Calculations on one lithium atom on an unsupported 1H-MoS2 monolayer with two neighbouring sulfur vacancies on the upper side (at its adsorption site for approach from above) with r²SCAN+rVV10 yield a QTAIM charge of Li of 0.91 e, a Hirshfeld magnetic moment of Li of 0.01 Bohr magnetons, a total magnetization of 1 Bohr magnetons, a closest Li–S distance of 2.55 Å and a closest Li–Mo distance of 2.93 Å.
Calculations on an extra Li atom in amorphous phosphosilicate with eight Si per P (net charge +1, mean of per-cell minimum-energy sites) with r2SCAN (remark: the glass is a bond-switching model) yield a QTAIM charge of Li of 0.93 e and a total magnetization of 0 Bohr magnetons.
Calculations on Si-site Li (Li_Si) in CoSi2 in #225 with r2SCAN yield a q_Bader(Li) of 0.83 e, a Li magnetic moment of 0.0 Bohr magnetons, a relaxation volume of 2.1 Å3, a nearest Li–Co separation of 2.34 Å and a nearest Li–Si separation of 2.67 Å.
Calculations on one Li atom on free-standing monolayer 1H-MoTe2 with two Te vacancies, one in each face and as close as they can be (where it lands) with r²SCAN+rVV10 yield a QTAIM charge of Li of 0.91 e, a Hirshfeld magnetic moment of Li of 0.01 Bohr magnetons, a total magnetization of 1 Bohr magnetons and a closest Li–Mo distance of 2.95 Å.
With r2SCAN, we obtain for an extra Li atom in amorphous Ta50Si20N30 (relaxed from the largest voids, mean over sites) (remark: a learned potential made the glass) a q_Bader(Li) at the lowest-barrier saddle point of 0.81 e, a Bader volume of Li at the transition state of the easiest hop of 2.7 Å3, a Li magnetic moment at the saddle point of the easiest hop of 0.0 Bohr magnetons and a first-neighbor distance of Li at the saddle of the hop with the lowest activation energy of 1.89 Å.
With r2SCAN, we obtain for brittle cleavage along a (111) sheet of Li solutes occupying Cu lattice sites in Cu in #225 (Li coverage 4.52 atoms nm⁻² or 1 per 4 primitive 1×1 cells, no net cell charge, cleavage through a 2.06 Å interlayer gap, Li on the relaxed free surface after separation) a q_Bader(Li) of 0.87 e, a nearest Li–Cu separation of 2.654 Å and a height of lithium relative to the outermost substrate atom of 0.81 Å.
Calculations on interstitial Li in amorphous Ta36Si14N50 (inserted into the largest voids, then relaxed, average over sites) with r2SCAN (remark: a learned potential made the glass) yield a net Bader charge on Li in the relaxed resting position of 0.88 e, a V_Bader(Li) at the energy minimum of 3.1 Å3, a m_Li at the local minimum of 0.0 Bohr magnetons and a separation of the lithium atom from its closest neighbor in the relaxed state of 1.95 Å.
Calculations on migration of the Li interstitial in ZrN in #225 with r2SCAN yield a Bader charge on Li in the most stable configuration of 0.79 e, a magnetic moment of Li in the lowest-energy state of 0.0 Bohr magnetons, a defect-induced volume change upon relaxation, lowest-energy state of 7.5 Å3, a shortest Li–N interatomic distance in the most stable configuration of 1.92 Å and a shortest Li–Zr interatomic distance in the most stable configuration of 2.23 Å.
With r2SCAN, we obtain for an interstitial Li atom in organosilicate glass (SiCOH) with 25% CH2 bridges (charge: +1, configurational average over supercells) (remark: the glass is a bond-switching model) a Bader net charge qB of Li at the initial site of the migration path of 0.92 e, a total spin magnetic moment at the initial NEB endpoint of 0 Bohr magnetons, a distance between Li and the closest neighboring atom in the initial configuration for migration of 1.94 Å and a strain energy of the glass in the initial state of migration of 0.53 eV.
With r2SCAN, we obtain for interstitial Li in amorphous Sc2O3 (charge: +1, configurational average over supercells) (remark: a learned potential made the glass) a Bader charge of Li at the transition state of migration of 0.88 e, a net spin moment at the transition state of migration of 0 Bohr magnetons, a closest-atom distance from Li in the transition-state configuration for migration of 1.77 Å and an E_strain(TS) of the amorphous host, migration of 1.31 eV.
Calculations on one Li atom on free-standing monolayer 1H-MoSe2 with one Se vacancy in the upper face (where it lands from below) with r²SCAN+rVV10 yield a QTAIM charge of Li of 0.90 e, a Hirshfeld magnetic moment of Li of 0.00 Bohr magnetons, a total magnetization of 1 Bohr magnetons and a closest Li–Se distance of 2.47 Å.
With r2SCAN, we obtain for Ni-site Li (Li_Ni) in NiAl in #221 a q_Bader(Li) of 0.81 e, a Li magnetic moment of 0.0 Bohr magnetons, a relaxation volume of 2.5 Å3, a nearest Li–Al separation of 2.52 Å and a nearest Li–Ni separation of 2.86 Å.
With r2SCAN, we obtain for Li solute atom at an Zn lattice site near the I2 SF on (0001) of ZnO in #186 (defect charge of -1) a Q_Bader(Li), site nearest the fault plane of 0.89 e, a d_min(Li–X) at the site nearest the fault plane, X = any neighboring atom of 1.976 Å, a Bader charge of Li far from the fault of 0.89 e and a dNN(Li) far from the fault of 1.974 Å.
With r2SCAN, we obtain for Li migration by the interstitial mechanism in Ta2N in P-31m a QB(Li, TS) from Bader charge analysis of 0.73 e, a magnetic moment of Li at the transition state of 0.0 Bohr magnetons, a V_rel (saddle point) of 9.2 Å3, a shortest Li-Ta interatomic distance at the saddle point of 2.04 Å and a shortest Li-N interatomic distance at the saddle point of 2.65 Å.
Calculations on one Li atom on free-standing pristine monolayer 1H-TaS2 (where it lands) with rev-vdW-DF2 yield a QTAIM charge of Li of 0.90 e, a Hirshfeld magnetic moment of Li of 0.00 Bohr magnetons, a total magnetization of 0 Bohr magnetons, a closest Li–S distance of 2.41 Å and a closest Li–Ta distance of 3.06 Å.
Calculations on migration of the Li interstitial in HfN in #225 with r2SCAN yield a Bader charge on Li in the most stable configuration of 0.79 e, a magnetic moment of Li in the lowest-energy state of 0.0 Bohr magnetons, a defect-induced volume change upon relaxation, lowest-energy state of 7.7 Å3, a shortest Li–N interatomic distance in the most stable configuration of 1.89 Å and a shortest Li–Hf interatomic distance in the most stable configuration of 2.21 Å.
With r²SCAN+rVV10, we obtain for one Li atom on free-standing pristine monolayer 1T-SnS2 (where it lands) a QTAIM charge of Li of 0.91 e and a closest Li–S distance of 2.45 Å.
Calculations on Si-site B neighboring Li at an interstitial site (B_Si–Li_i) in alpha-quartz SiO2 in #154 (charge 0, atom: Li with 4 O at 1.87 to 2.05 Å and 1 B at 2.42 Å, part of the defect) with r2SCAN yield a net Bader charge on Li in the ground state of 0.86 e.
With r²SCAN+rVV10, we obtain for one Li atom on free-standing pristine graphene, at 4% biaxial tension (where it lands) a QTAIM charge of Li of 0.92 e and a closest Li–C distance of 2.27 Å.
With r²SCAN+rVV10, we obtain for one Li atom on free-standing monolayer 1H-WSe2 with one Se vacancy in the upper face (where it lands from above) a QTAIM charge of Li of 0.91 e, a Hirshfeld magnetic moment of Li of 0.03 Bohr magnetons, a total magnetization of 1 Bohr magnetons and a closest Li–W distance of 2.90 Å.
With r2SCAN, we obtain for Ti-site Li (Li_Ti) in TiAlN2 in #141 (alloy with an ordered atomic arrangement) a q_Bader(Li) of 0.88 e, a Li magnetic moment of 0.0 Bohr magnetons, a relaxation volume of -1.8 Å3 and a nearest Li–N separation of 2.12 Å.
With r2SCAN, we obtain for interstitial Li in amorphous Si2N2O (net charge 0, mean of per-cell minimum-energy sites) (remark: a learned potential made the glass; an electronic state is unsure; the guest binds to a flaw of the glass in some cells; charge or spin leaves the guest in some cells) a QTAIM charge of Li of 0.92 e and a total magnetization of 1 Bohr magnetons.
With r2SCAN, we obtain for interstitial Li at the intrinsic stacking fault on (111) in ZnTe in F-43m (charge +1) a Bader charge of Li at the lowest-energy site in the fault of 0.90 e, a shortest interatomic distance from Li at its lowest-energy position in the fault of 2.857 Å, a Bader charge of Li far from the fault of 0.89 e and a dNN(Li) far from the fault of 2.779 Å.
Calculations on Li/1H-NbS2 monolayer with one upper-face S monovacancy (one Li atom, no substrate) (at its adsorption site for approach from above) with rev-vdW-DF2 yield a QTAIM charge of Li of 0.90 e, a Hirshfeld magnetic moment of Li of 0.00 Bohr magnetons, a total magnetization of 0 Bohr magnetons, a closest Li–S distance of 2.36 Å and a closest Li–Nb distance of 3.05 Å.
Calculations on interstitial Li in amorphous Ti42C17N41 (inserted into the largest voids, then relaxed, average over sites) with r2SCAN (remark: a learned potential made the glass) yield a q_Bader(Li) at the lowest-barrier saddle point of 0.87 e, a Bader volume of Li at the transition state of the easiest hop of 3.2 Å3, a Li magnetic moment at the saddle point of the easiest hop of 0.0 Bohr magnetons and a first-neighbor distance of Li at the saddle of the hop with the lowest activation energy of 1.95 Å.
Calculations on lithium on the ruthenium sublattice at the γus configuration for (0001) slip by 1/3[1-100] in Ru in #194 with r2SCAN yield a Q_Bader(Li), site nearest the fault plane of 0.84 e, a d_min(Li–X) at the site nearest the fault plane, X = any neighboring atom of 2.615 Å, a Bader charge of Li far from the fault of 0.83 e, a dNN(Li) far from the fault of 2.656 Å and a ΔV_rel at a site remote from the fault plane of -1.3 Å3.
Calculations on interstitial Li in amorphous SrTiO3 (charge: +1, configurational average over supercells) with r2SCAN (remark: a learned potential made the glass) yield a Bader charge of Li at the transition state of migration of 0.89 e, a net spin moment at the transition state of migration of 0 Bohr magnetons, a closest-atom distance from Li in the transition-state configuration for migration of 1.83 Å and an E_strain(TS) of the amorphous host, migration of 1.39 eV.